Simulation summary

crystal	symmetry	method	average volume per atom [Å^3/atom]
K₂BaHfW₂O₉	P3m1, No. 156	DFT (r2SCAN)	13.0